Computed values

Al2CO (space group P-6m2), (11-20) surface, 3.4 Å film
functional: HSE06@PBE
calculated bandgap: 3.17 eV

InSb-I, substitutional germanium impurity at the antimony site (GeSb), 1 in every 16 substituted
functional: PBE
a: 6.605 Å
average nearest-neighbor distance at the 4-coordinate dopant site: 2.675 Å
atomic volume change ΔΩ/Ω0: -1.345 %